Calculated properties

| Compound | Case | Theory | Remark | Result |
|---|---|---|---|---|
| Mo (110), bare | reaction AlCl3 → AlCl* + Cl* + Cl* at a full inhibitor layer of aniline (bound by aniline → C6H6N* + ½ H2; 2.6 per nm²), less one molecule per cell,, 1.54 nm² cell, gas at 10 Pa | transition-state theory on r²SCAN+rVV10 | not checked against measurements; with estimated vibrations | lg(A/s⁻¹) for the forward reaction of the adsorbed reactant, T = 250 °C 13.1; log10(k/s⁻¹) from the adsorbed state at 250 °C 8.9 |
| Cu (111), bare | reaction HfCp(NMe2)3 → Hf(C5H5)(NMe2)2* + NMe2* (HfCp(NMe2)3 = (cyclopentadienyl)tris(dimethylamido)hafnium) at a full inhibitor layer of thiophene (bound by thiophene → C4H3S* + ½ H2; 4.7 per nm²), less one molecule per cell,, 1.48 nm² cell, gas at 10 Pa | transition-state theory on r²SCAN+rVV10 | not checked against measurements; a surface atom is drawn up, over an unknown barrier; an unconfirmed saddle; the inhibitors move aside, over an unknown barrier; with estimated vibrations | lg(A/s⁻¹) for the forward reaction of the adsorbed reactant, T = 250 °C 9.8; log10(k/s⁻¹) from the adsorbed state at 250 °C -11.2 |
| clean (100)-oriented TiC surface | reaction Ru(tmm)(CO)3 → Ru(tmm)(CO)2* + CO* (Ru(tmm)(CO)3 = tricarbonyl(trimethylenemethane)ruthenium), 1.21 nm² cell, gas at 10 Pa | transition-state theory on r²SCAN+rVV10 | this method missed its lab check on sticking probabilities; a lower, reacted state exists | lg(A/s⁻¹) for the forward reaction of the adsorbed reactant, T = 250 °C 12.6; log10(k/s⁻¹) from the adsorbed state at 250 °C 5.4 |
| Si(100)-(2×1), with one NH2 and one H on each dimer, and every NH2 on the same side of the row | reaction Mo(CO)6 → MoC6O6(NH2)* (in which the surface's Si-N bond parts, with what it took from the surface in brackets), 1.18 nm² cell, gas at 10 Pa | transition-state theory on r²SCAN+rVV10 | this method missed its lab check on sticking probabilities; with estimated vibrations | lg(A/s⁻¹) for the forward reaction of the adsorbed reactant, T = 250 °C 10.5; log10(k/s⁻¹) from the adsorbed state at 250 °C -0.7 |
| W (110), bare | reaction [C4H9S]* + Ta(NtBu)(NMe2)3 → NMe2* + [C4H9S]Ta(NtBu)(NMe2)2 (Ta(NtBu)(NMe2)3 = (tert-butylimido)tris(dimethylamido)tantalum) at a full inhibitor layer of butanethiol (bound by BuSH → C4H9S* + ½ H2; 6.1 per nm²), less one molecule per cell,, 1.48 nm² cell, gas at 10 Pa | transition-state theory on r²SCAN+rVV10 | not checked against measurements; from a constrained structure, not a true saddle; the reference layer relaxed to a lower form; with estimated vibrations | lg(A/s⁻¹) for the forward reaction of the adsorbed reactant, T = 250 °C 9.1; log10(k/s⁻¹) from the adsorbed state at 250 °C -45.7 |
| amorphous WO₃ slab with a surface OH density of 4.1 per nm², modeling the native oxide on tungsten | reaction O-[C5H13O2Si]* + HfCl4 → O-HfCl3* + [C5H13O2Si]Cl at a full inhibitor layer of trimethoxy(propyl)silane (bound by Si(nPr)(OMe)3 + H* → SiC5H13O2* + CH4O; 2.0 per nm²), less one molecule per cell,, 1.46 nm² cell, gas at 10 Pa | transition-state theory on r²SCAN+rVV10 | not checked against measurements; a higher saddle may lie on the way; an unconfirmed saddle; one patch of a glass that a learned potential made; with estimated vibrations | lg(A/s⁻¹) for the forward reaction of the adsorbed reactant, T = 250 °C 13.1; log10(k/s⁻¹) from the adsorbed state at 250 °C -11.5 |
| Pt (111), bare | reaction [C2H3O2]* + MoO2Cl2 → Cl* + [C2H3O2]MoO2Cl* at a full inhibitor layer of acetic acid (bound by AcOH → C2H3O2* + ½ H2; 7.2 per nm²), 1.67 nm² cell, gas at 10 Pa | transition-state theory on r²SCAN+rVV10 | not checked against measurements; with estimated vibrations | lg(A/s⁻¹) for the forward reaction of the adsorbed reactant, T = 400 °C 12.3; log10(k/s⁻¹) from the adsorbed state at 400 °C 0.6 |
| amorphous-like RuO₂ layer on Ru(0001) with 3.8 surface OH per nm² (modelling Ru's native oxide) | reaction Mo(NMe2)4 → C8H23MoN4* + H* (by C-H scission; Mo(NMe2)4 = tetrakis(dimethylamido)molybdenum), 1.57 nm² cell, gas at 10 Pa | transition-state theory on r²SCAN+rVV10 | this method missed its lab check on sticking probabilities; includes a change of the surface's moments; includes a rearrangement of the surface; one patch of a glass that a learned potential made; with estimated vibrations | lg(A/s⁻¹) for the forward reaction of the adsorbed reactant, T = 250 °C 13.1; log10(k/s⁻¹) from the adsorbed state at 250 °C 7.0 |
| amorphous HfO2 with 6.7 OH per nm² | reaction O-H* + Si2H6 → O-SiH3* + SiH4, 1.19 nm² cell, gas at 10 Pa | transition-state theory on r²SCAN+rVV10 | this method missed its lab check on sticking probabilities; one patch of a glass that a learned potential made; with estimated vibrations | lg(A/s⁻¹) for the forward reaction of the adsorbed reactant, T = 250 °C 10.6; log10(k/s⁻¹) from the adsorbed state at 250 °C 2.1 |
| clean (100)-oriented TiN surface | reaction GaMe3 → GaMe2* + Me* (GaMe3 = trimethylgallium) at a full inhibitor layer of aniline (bound by aniline → C6H6N* + ½ H2; 4.5 per nm²), 1.78 nm² cell, gas at 10 Pa | transition-state theory on r²SCAN+rVV10 | not checked against measurements; from a constrained structure, not a true saddle; with estimated vibrations | lg(A/s⁻¹) for the forward reaction of the adsorbed reactant, T = 250 °C 10.6; log10(k/s⁻¹) from the adsorbed state at 250 °C -9.3 |
| a-SiO₂ slab with 4.1 surface OH per nm² | reaction O-[C5H10F3Si]* + MoO2Cl2 → O-MoOCl2(O[C5H10F3Si])* at a full inhibitor layer of (dimethylamino)dimethyl(3,3,3-trifluoropropyl)silane (bound by SiMe2(C2H4CF3)(NMe2) + H* → SiC5H10F3* + C2H7N; 2.1 per nm²), less one molecule per cell,, 1.45 nm² cell, gas at 10 Pa | transition-state theory on r²SCAN+rVV10 | not checked against measurements; one patch of a glass that a learned potential made; the slab has a lower form; with estimated vibrations | lg(A/s⁻¹) for the forward reaction of the adsorbed reactant, T = 400 °C 13.2; log10(k/s⁻¹) from the adsorbed state at 400 °C 0.4 |
| a-Si₃N₄ with 4.3 NH₂/nm² and 4.3 NH/nm² | reaction Mo(C6H6)2 → Mo(C6H6)* + C6H6 at a full inhibitor layer of acetylacetone (enol) (bound by Hacac + NH2* → C5H7O2* + NH3; 3.4 per nm²), less one molecule per cell,, 1.16 nm² cell, gas at 10 Pa | transition-state theory on r²SCAN+rVV10 | not checked against measurements; an unconfirmed saddle; an upper limit; its edge-sharing tetrahedra may be unusually reactive; one patch of a glass that a learned potential made; the slab has a lower form; with estimated vibrations | lg(A/s⁻¹) for the forward reaction of the adsorbed reactant, T = 250 °C 12.2; log10(k/s⁻¹) from the adsorbed state at 250 °C -11.2 |
| Ru (0001), bare | reaction HfCp(NMe2)3 → C11H22HfN3* + H* (by C-H scission; HfCp(NMe2)3 = (cyclopentadienyl)tris(dimethylamido)hafnium) at a full inhibitor layer of octylphosphonic acid (bound by OctPO3H2 → PC8H18O3* + ½ H2; 5.7 per nm²), less one molecule per cell,, 1.57 nm² cell, gas at 10 Pa | transition-state theory on r²SCAN+rVV10 | not checked against measurements; from a constrained structure, not a true saddle; the inhibitors move aside, over an unknown barrier; the reference layer relaxed to a lower form; with estimated vibrations | lg(A/s⁻¹) for the forward reaction of the adsorbed reactant, T = 250 °C 8.4; log10(k/s⁻¹) from the adsorbed state at 250 °C -54.9 |
| Si₀.₅Ge₀.₅(100) with Si-OH and Ge-H on every dimer, zigzagging between the two sides of the row | reaction O-[C3H9Si]* + HfCl4 → O-HfCl3* + [C3H9Si]Cl at a full inhibitor layer of (dimethylamino)trimethylsilane (bound by SiMe3(NMe2) + H* → SiC3H9* + C2H7N; 3.3 per nm²), less one molecule per cell,, 1.22 nm² cell, gas at 10 Pa | transition-state theory on r²SCAN+rVV10 | not checked against measurements; one random arrangement of the alloy; with estimated vibrations | lg(A/s⁻¹) for the forward reaction of the adsorbed reactant, T = 250 °C 13.1; log10(k/s⁻¹) from the adsorbed state at 250 °C -9.3 |
| w-CoO(0001) with a bridging OH density of 5.7 × 10¹⁴ cm⁻² (Co native oxide model) | reaction Ru(tmm)(CO)3 → Ru(tmm)(CO)2* + CO (Ru(tmm)(CO)3 = tricarbonyl(trimethylenemethane)ruthenium) at a full inhibitor layer of 3-hexyne (bound by hexyne + H* → C6H11*; 2.8 per nm²), 1.40 nm² cell, gas at 10 Pa | transition-state theory on r²SCAN+rVV10 | not checked against measurements; from a constrained structure, not a true saddle; with estimated vibrations | lg(A/s⁻¹) for the forward reaction of the adsorbed reactant, T = 250 °C 13.0; log10(k/s⁻¹) from the adsorbed state at 250 °C -28.2 |